formula & symmetry & case & method & remark & result \\
\hline
MoAl5 & P6322 & at 300 K & DFT-r2SCAN & - & median free path (heat carriers) 32 nm; median speed (heat carriers) 4.2 km/s; median lifetime (heat carriers) 7.2 ps \\
α-P3N5 & C2/c, no. 15 & - & DFT-r2SCAN & - & mean on site force constant (P) 827 N/m; mean on site force constant (N) 528 N/m \\
monoclinic Zn2Ge3O8 & C2/m, no. 12 & - & DFT-r2SCAN & - & rms displacement at 298 K (Zn, a) 0.076 Å; rms displacement at 298 K (Zn, b) 0.075 Å; rms displacement at 298 K (Zn, c) 0.078 Å; rms displacement at 298 K (Ge, a) 0.069 Å; rms displacement at 298 K (Ge, b) 0.061 Å; rms displacement at 298 K (Ge, c) 0.055 Å \\
tetragonal LaAu2F8 & I422, no. 97 & - & DFT-r2SCAN & has imaginary modes & most imaginary phonon frequency -309 cm-1 \\